{"formula": "TaVF", "sg": "No. 8", "xc": "PET-MAD-S 1.6 (machine-learned potential)", "remark": "doubtful: it relaxed to a cell whose proportions differ from the given one's by over 8%", "ΔE_f [eV per atom]": -1.05}
{"formula": "ordered Cd0.75Zn0.25S", "sg": "No. 156", "case": "P_S (site 1 of 4), doped with 6.25% phosphorus, biaxially strained by -2.4% in the ordered crystal's own (0001) plane", "xc": "DFT-LDA", "remark": "doubtful: the moment doesn't fit the electron count, so bands are partly filled on this k-mesh", "net spin magnetisation per cell [μ_B]": 0.558, "maximum local spin moment [μ_B]": 0.123}
{"formula": "GeSiN2O", "sg": "P21", "case": "(001) surface, 9.6 Å film", "xc": "revPBE", "electron affinity χ [eV]": 3.40}
{"formula": "Sb2O5 (antimonic oxide)", "sg": "No. 15", "case": "As_Sb, 1 out of 8", "xc": "HSE06@PBE", "calculated widest band gap in the vicinity of the Fermi level [eV]": 2.234, "calculated occupied-unoccupied gap [eV]": 2.234, "measured": "Sb2O5 (phase not stated): band gap 3.0 eV (anodic passive film on the metal)"}
{"formula": "(11-20)-oriented TiCoNi2Al2 surface", "sg": "No. 156", "case": "film 6.2 angstroms in thickness", "xc": "GGA-PBE", "mean NN distance [Å]": 2.453, "film thickness measured between the outermost atomic centers [Å]": 4.235, "separation of the closest pair of atoms [Å]": 2.371}
{"formula": "AlGaF6", "sg": "P4/mmm", "xc": "GGA-PBE", "remark": "doubtful: it includes the strain energy of another functional's geometry", "energy relative to the composition-weighted average of AlF3 and GaF3 in their Pm-3m forms [meV atom⁻¹]": 9.640}
{"formula": "ordered In0.75Ga0.25Se", "sg": "No. 8", "xc": "MACE-MPA-0+D3(BJ) (machine-learned potential)", "lowest optical phonon frequency at Γ (imaginary shown as negative) [cm⁻¹]": 45.36}
{"formula": "Nb2SC MAX phase", "case": "neutral V_Nb, 32-atom cell, chemical potentials of the pure elements", "xc": "GGA-PBEsol", "energy of formation [eV]": 1.98}
{"formula": "ordered Ga0.5Al0.5Te", "sg": "No. 156", "case": "sheet, 1-layer slab", "xc": "PET-MAD-S 1.6+D3(BJ) (machine-learned potential)", "ΔE_f [eV per atom]": -0.39}
{"formula": "(0 1 0)-oriented ordered W0.5Mo0.5 surface", "sg": "No. 65", "case": "film 4.5 angstroms in thickness", "xc": "GGA-PBE", "specific surface energy [J/m^2]": 2.89}
{"formula": "TiMo3CN3", "sg": "No. 156", "case": "neutral Ti_Mo (site 3 of 3), 32-atom cell, chemical potentials of the pure elements", "xc": "GGA-PBEsol", "energy of formation [eV]": -1.76}
{"formula": "C54 titanium digermanide", "xc": "r2SCAN+D3(BJ)", "density of states within about 0.4 eV of the Fermi energy [states/eV per atom]": 0.345}
{"formula": "ZnSiO3 (zinc metasilicate)", "sg": "No. 44", "case": "N_O (site 4 of 4), doped with 5.56% nitrogen", "xc": "PBEsol0", "calculated occupied-unoccupied gap [eV]": 3.078, "net spin magnetisation per cell [μ_B]": 1, "maximum local spin moment [μ_B]": 0.553}
{"formula": "(11-20)-oriented ordered Ga0.5Al0.5N surface", "sg": "No. 166", "case": "film 7.3 angstroms in thickness", "xc": "PET-OMat-S (machine-learned potential)", "specific surface energy [J/m^2]": 2.31}
{"formula": "In2SSe2", "case": "Pb substituting for In (next to 1 S and 3 Se) in a sheet, 25% Pb", "xc": "GGA-PBEsol", "remark": "doubtful", "electron work function [eV]": 5.84}
{"formula": "CsInTe3", "sg": "P21/c", "case": "(010) surface, 6.6 Å film", "xc": "HSE06@PBE", "calculated smallest valence-to-conduction band gap at the same k-point [eV]": 2.503}